We ran DD-RSH-CAM on Ca on Si's site in 4H-SiC (space group P63mc) (on the 2a site with 4 C neighbours at a mean 1.88 Å) and found that its nearest-neighbor Ca-C distance (charge state +1) is 2.24 Å, its displacement of Ca from the lattice site in charge state +1 is 0.12 Å, its nearest-neighbor Ca-C distance (charge state 0) is 2.23 Å, its displacement of Ca from the lattice site in charge state 0 is 0.21 Å, its nearest-neighbor Ca-C distance (charge state -1) is 2.23 Å and its displacement of Ca from the lattice site in charge state -1 is 0.17 Å.